clean Mo(110), C atom (bonded to 2 H, N and C) of intact adsorbed HNEtMe, at a coverage of 0.89/nm²; r²SCAN ΔSCF on r²SCAN+rVV10 geometries (remark: its lab check passed, but had no case like this); EB(C 1s) (EF = 0, calibrated to one experimental line) 286.06 eV
α-cristobalite SiO2(101) with 4.9 single silanols per nm², C atom (in C6H16HfN2O; bonded to 2 H, N and C; one of 2 alike) of the adsorbed product of the step O-Hf(NEtMe)3* + O → O-HfO(NEtMe)2* + NEtMe (earlier: Hf(NEtMe)4 binds at O-H and loses NEtMe as HNEtMe), coverage 0.61 per nm²; r²SCAN ΔSCF on r²SCAN+rVV10 geometries (remark: its lab check passed, but had no case like this; the product may have lower forms); C 1s core-level binding energy (CLBE, from the surface's pre-adsorption vacuum level, aligned to one measured peak) 291.41 eV
am-HfO2 with a surface OH concentration of 6.7 per nm², C atom (in C7H11HfN; bonded to H, 2 C and Hf; one of 5 alike) of the adsorbed product of the step O-H* + O-Hf(C5H5)(NMe2)2* → (O)2Hf(C5H5)(NMe2)* + HNMe2 (earlier: HfCp(NMe2)3 binds at O-H and loses NMe2 as HNMe2), at a coverage of 0.84/nm²; r²SCAN ΔSCF on r²SCAN+rVV10 geometries (remark: its lab check passed, but had no case like this; one small patch, and a learned potential made the glass; the product may have lower forms); C 1s core-level binding energy (CLBE, from the surface's pre-adsorption vacuum level, aligned to one measured peak) 289.17 eV
unpassivated silicon (100) in the p(2×2) tilted-dimer structure, C atom (in C8H21N2Si; bonded to 3 H and C; one of 6 alike) of reacted SiH2(NHtBu)2 (split into C8H21N2Si (on Si) and H (on Si)), at a coverage of 0.42/nm²; r²SCAN ΔSCF on r²SCAN+rVV10 geometries (remark: its lab check passed, but had no case like this; other products may be lower); C 1s core-level binding energy (CLBE, from the surface's pre-adsorption vacuum level, aligned to one measured peak) 289.98 eV
bare Al(111), C atom (in C5H5; bonded to H and 2 C, and to Al of the surface) of the adsorbed product of the step CoCp2 → Co(C5H5)* + C5H5*, coverage 0.91 per nm²; r²SCAN ΔSCF on r²SCAN+rVV10 geometries (remark: its lab check passed, but had no case like this; the product may have lower forms); EB(C 1s) (EF = 0, calibrated to one experimental line) 284.25 eV
clean In0.5Ga0.5As(110) surface, C atom (bonded to 3 H and C) of intact adsorbed EtSH, at a coverage of 0.69/nm²; PBEsol ΔSCF on r²SCAN+rVV10 geometries (remark: its lab check passed, but had no case like this; the alloy is an ordered stand-in); C 1s core-level binding energy (CLBE, from the surface's pre-adsorption vacuum level, aligned to one measured peak) 290.15 eV
hydroxyl-covered α-Al2O3(0001) bearing 5.1 bridging and 5.1 terminal OH per nm², C atom (in C9H24HfN3; bonded to 3 H and N; one of 3 alike) of the adsorbed product of the step O-H* + Hf(NEtMe)4 → O-Hf(NEtMe)3* + HNEtMe, at a coverage of 0.73/nm²; r²SCAN ΔSCF on r²SCAN+rVV10 geometries (remark: its lab check passed, but had no case like this; the product may have lower forms); C 1s core-level binding energy (CLBE, from the surface's pre-adsorption vacuum level, aligned to one measured peak) 290.36 eV
clean wurtzite ZnO(10-10), C atom (in C2H6Al; bonded to 3 H and Al, and to Zn of the surface) of the adsorbed product of the step AlMe3 → AlMe2* + Me*, at a coverage of 0.75/nm²; PBEsol ΔSCF on r²SCAN+rVV10 geometries (remark: its lab check passed, but had no case like this; the product may have lower forms); C 1s core-level binding energy (CLBE, from the surface's pre-adsorption vacuum level, aligned to one measured peak) 289.14 eV
bare β-Si3N4(10-10), C atom (in C5H7O2; bonded to 3 H and C; one of 2 alike) of reacted acetylacetone (enol) (split into C5H7O2 (on Si) and H (on N)), coverage 0.76 per nm²; r²SCAN ΔSCF on r²SCAN+rVV10 geometries (remark: its lab check passed, but had no case like this; other products may be lower; less sure, as electrons probably drifted into a level that the hole pulls down); C 1s core-level binding energy (CLBE, from the surface's pre-adsorption vacuum level, aligned to one measured peak) 290.97 eV
clean C54-TiSi2(001) slab, C atom (bonded to 3 H and N; one of 8 alike) of intact adsorbed Zr(NMe2)4, at a coverage of 0.64/nm²; PBEsol ΔSCF on r²SCAN+rVV10 geometries (remark: its lab check passed, but had no case like this; the thin slab distorts; the surface is metastable, as it has a lower form; a bond of the surface opens); EB(C 1s) (EF = 0, calibrated to one experimental line) 285.81 eV
hydroxylated cubic bixbyite Y2O3(111) (3.1 bridging OH/nm²), C atom (in C5H7O2; bonded to 3 H and C; one of 2 alike) of reacted acetylacetone (enol) (split into C5H7O2 (on Y) and H (on O)), at a coverage of 0.52/nm²; r²SCAN ΔSCF on r²SCAN+rVV10 geometries (remark: its lab check passed, but had no case like this; other products may be lower); C 1s core-level binding energy (CLBE, from the surface's pre-adsorption vacuum level, aligned to one measured peak) 289.54 eV
AlN(0001) with 0.75 F per top-layer Al atom, C atom (bonded to 3 H and Al, and to Al of the surface) of intact adsorbed AlMe2Cl, at a coverage of 1.00/nm²; PBEsol ΔSCF on r²SCAN+rVV10 geometries (remark: its lab check passed, but had no case like this; the slab has an unscreened polarization field; the slab's own field lowers the top's lines by roughly 0.55 eV against the substrate's; at best metastable, as a reacted form is lower; a bond of the surface opens); C 1s core-level binding energy (CLBE, from the surface's pre-adsorption vacuum level, aligned to one measured peak) 290.31 eV
clean W(110), C atom (in CF; bonded to F, and to 4 W of the surface) of reacted CF2 (split into CF (on W) and F (on W)), at a coverage of 0.88/nm²; RPBE ΔSCF on r²SCAN+rVV10 geometries (remark: its lab check passed, but had no case like this; other products may be lower); EB(C 1s) (EF = 0, calibrated to one experimental line) 284.59 eV
clean Co(0001), C atom (in C2H5N; bonded to 2 H and N, and to 2 Co of the surface) of the adsorbed product of the step NMe2* → MeN=CH2* + H* (earlier: NMe2 is adsorbed alone), at a coverage of 1.19/nm²; r²SCAN ΔSCF on r²SCAN+rVV10 geometries (remark: its lab check passed, but had no case like this; the product may have lower forms); EB(C 1s) (EF = 0, calibrated to one experimental line) 284.76 eV
clean GaAs(110) surface, C atom (bonded to 3 H and N; C-N 1.45 Å; one of 6 alike) of intact adsorbed Sn(NMe2)4, at a coverage of 0.74/nm²; r²SCAN ΔSCF on r²SCAN+rVV10 geometries (remark: its lab check passed, but had no case like this; partly dissociated, with a bond stretched by over 18%); C 1s core-level binding energy (CLBE, from the surface's pre-adsorption vacuum level, aligned to one measured peak) 290.83 eV
clean Cu(111), C atom (bonded to 2 C, and to 3 Cu of the surface; one of 2 alike) of intact adsorbed 3-hexyne, at a coverage of 0.67/nm²; r²SCAN ΔSCF on r²SCAN+rVV10 geometries (remark: its lab check passed, but had no case like this); EB(C 1s) (EF = 0, calibrated to one experimental line) 283.64 eV
bare anatase-phase TiO2 (101) substrate, C atom (in C4H12HfN2; bonded to 3 H and N; one of 4 alike) of the adsorbed product of the step Hf(NMe2)3* → Hf(NMe2)2* + NMe2* (earlier: Hf(NMe2)4 dissociates at its bond to NMe2), at a coverage of 0.86/nm²; PBEsol ΔSCF on r²SCAN+rVV10 geometries (remark: its lab check passed, but had no case like this; the product may have lower forms); C 1s core-level binding energy (CLBE, from the surface's pre-adsorption vacuum level, aligned to one measured peak) 290.50 eV
hydroxylated monoclinic ZrO2 (001) facet with 7.5 μ-OH groups per nm², C atom (in C2H3O2; bonded to 2 O and C) of reacted acetic acid (split into C2H3O2 (on Zr) and H (on O)), at a coverage of 0.93/nm²; HSE06 ΔSCF on r²SCAN+rVV10 geometries (remark: its lab check passed, but had no case like this; other products may be lower; less sure, as electrons probably drifted into a level that the hole pulls down); C 1s core-level binding energy (CLBE, from the surface's pre-adsorption vacuum level, aligned to one measured peak) 293.75 eV
clean Ru(0001), C atom (bonded to N and 3 C; C-N 1.47 Å, C-C 1.53 Å) of intact adsorbed Mo(NtBu)2(NMe2)2, at a coverage of 0.63/nm²; PBEsol ΔSCF on r²SCAN+rVV10 geometries (remark: its lab check passed, but had no case like this; partly dissociated, with a bond stretched by over 18%); EB(C 1s) (EF = 0, calibrated to one experimental line) 286.06 eV
bare Si0.5Ge0.5(100) in the p(2×2) buckled-dimer reconstruction, C atom (bonded to H, 2 C and O) of intact adsorbed iPrOH, at a coverage of 0.82/nm²; r²SCAN ΔSCF on r²SCAN+rVV10 geometries (remark: one random arrangement of the alloy; less sure, as electrons probably drifted into a level that the hole pulls down); C 1s core-level binding energy (CLBE, from the surface's pre-adsorption vacuum level, aligned to one measured peak) 292.15 eV
hydroxyl-covered β-Ga2O3(010) slab with 5.8 terminal and 5.8 bridging OH per nm² of surface, C atom (in C5H7O2; bonded to 3 H and C; 1.5 Å above the adsorbate-free surface's top heavy atom) of reacted acetylacetone (enol) (split into C5H7O2 (on Ga) and H (on O)), at a coverage of 0.73/nm²; PBEsol ΔSCF on r²SCAN+rVV10 geometries (remark: its lab check passed, but had no case like this; other products may be lower); C 1s core-level binding energy (CLBE, from the surface's pre-adsorption vacuum level, aligned to one measured peak) 289.84 eV
clean MgO(100) surface, C atom (in C4F5; bonded to 2 F and C) of reacted hexafluorobutadiene (split into C4F5 (on Mg and O) and F (on Mg)), at a coverage of 0.71/nm²; r²SCAN ΔSCF on r²SCAN+rVV10 geometries (remark: its lab check passed, but had no case like this; other products may be lower; less sure, as electrons probably drifted into a level that the hole pulls down); C 1s core-level binding energy (CLBE, from the surface's pre-adsorption vacuum level, aligned to one measured peak) 294.43 eV